## Sc3In2N5 [C2/m, #12]
DFT (PBEsol) results
lattice constant a: 10.65 Å
lattice constant b: 3.222 Å
lattice constant c: 7.834 Å
density: 6.135 g/cm³
mean distance to the nearest neighbour: 2.235 Å
β of the conventional cell: 119.0 °

## HfFeSe [F-43m, #216], +1.2% [111] uniaxial strain
DFT (PBEsol) results
lattice constant a: 5.747 Å
density: 10.97 g/cm³
mean distance to the nearest neighbour: 2.480 Å
shortest distance from Se to its first shell of neighbours: 2.478 Å
longest distance from Se to its first shell of neighbours: 2.518 Å
mean transverse strain: -0.377 %

## In2Al3PAs4 [Cm, #8]
r2SCAN meta-GGA results
lattice constant a: 21.32 Å
lattice constant b: 4.103 Å
lattice constant c: 5.801 Å
density: 4.360 g/cm³
mean distance to the nearest neighbour: 2.455 Å
β of the conventional cell: 105.7 °

## NaLiC2 [Imm2, #44], biaxially strained by +3% in the (010) plane
DFT (PBE) results
remark: doubtful
lattice constant a: 4.162 Å
shortest distance from Li to its first shell of neighbours: 2.257 Å
longest distance from Li to its first shell of neighbours: 2.257 Å

## In3Al4P3As4 [R3m], +0.8% uniaxial strain along [0001]
DFT (PBEsol) results
lattice constant a: 4.061 Å
lattice constant c: 70.52 Å
density: 4.178 g/cm³
mean distance to the nearest neighbour: 2.461 Å
shortest distance from P to its first shell of neighbours: 2.363 Å
longest distance from P to its first shell of neighbours: 2.563 Å

## 2H-copper gallium oxide [P63/mmc, #194]
DFT (PBE) results
lattice constant a: 3.022 Å
lattice constant c: 11.57 Å
density: 6.001 g/cm³
mean distance to the nearest neighbour: 1.910 Å
shortest distance from Ga to its first shell of neighbours: 2.020 Å
longest distance from Ga to its first shell of neighbours: 2.020 Å
expt.: CuGaO2 (R-3m): density = 6.034 g/cm³ (X-ray)

## Cd2CrO4 [I4/mmm, #139], 5 GPa
DFT (PBE) results
lattice constant a: 3.647 Å
lattice constant c: 12.18 Å
density: 6.987 g/cm³
mean distance to the nearest neighbour: 1.985 Å
shortest distance from Cr to its first shell of neighbours: 1.823 Å
longest distance from Cr to its first shell of neighbours: 1.997 Å

## Cs2CuBiBr6 [P4/mmm, #123]
DFT (PBEsol) results
lattice constant a: 5.598 Å
lattice constant c: 10.73 Å
density: 5.026 g/cm³
mean distance to the nearest neighbour: 2.875 Å

## Sn6O [P-31c, #163]
rev-vdW-DF2 results
lattice constant a: 5.959 Å
lattice constant c: 10.94 Å
density: 7.191 g/cm³
mean distance to the nearest neighbour: 2.511 Å

## Mn2Fe5 [R-3m], +3% uniaxial strain along [0001]
DFT (PBE) results
remark: doubtful
lattice constant a: 2.435 Å
lattice constant c: 43.28 Å
density: 8.725 g/cm³
mean distance to the nearest neighbour: 2.435 Å
shortest distance from Fe to its first shell of neighbours: 2.435 Å
longest distance from Fe to its first shell of neighbours: 2.500 Å

## Pd2Ni2AuIn5 [Pm, #6]
DFT (PBEsol) results
lattice constant a: 5.381 Å
lattice constant b: 4.392 Å
lattice constant c: 7.705 Å
density: 10.04 g/cm³
mean distance to the nearest neighbour: 2.653 Å
β of the conventional cell: 90.13 °

## Ag3AuCu2Sn2 [Pm, #6], biaxially strained by -1.5% in the (010) plane
DFT (PBEsol) results
lattice constant a: 5.757 Å
lattice constant b: 4.627 Å
lattice constant c: 5.781 Å
density: 10.95 g/cm³
mean distance to the nearest neighbour: 2.764 Å
shortest distance from Ag to its first shell of neighbours: 2.698 Å

## AgBiNCl [R3m, #160], 2 GPa
rev-vdW-DF2 results
lattice constant a: 3.602 Å
lattice constant c: 20.29 Å
density: 8.005 g/cm³
mean distance to the nearest neighbour: 2.498 Å
shortest distance from Cl to its first shell of neighbours: 2.689 Å
longest distance from Cl to its first shell of neighbours: 2.689 Å

## bismuth monotelluride [Fm-3m, #225]
DFT (PBEsol) results
lattice constant a: 6.391 Å
density: 8.565 g/cm³
mean distance to the nearest neighbour: 3.195 Å
expt.: a = 6.47 Å (halite, 298 K); BiTe (tsumoite, hexagonal, P-3m1): density = 8.16 g/cm³

## Y2C2IBr, atomically thin sheet
DFT (PBE) results
lattice constant a: 3.855 Å
lattice constant b: 7.189 Å
mean distance to the nearest neighbour: 2.221 Å
height between the outermost atoms: 6.799 Å

## SnSi4C5 [Imm2, #44], biaxially strained by -0.5% in the (001) plane
DFT (PBEsol) results
lattice constant a: 3.150 Å
lattice constant b: 15.83 Å
lattice constant c: 4.504 Å
density: 4.305 g/cm³
mean distance to the nearest neighbour: 1.901 Å
shortest distance from Sn to its first shell of neighbours: 2.105 Å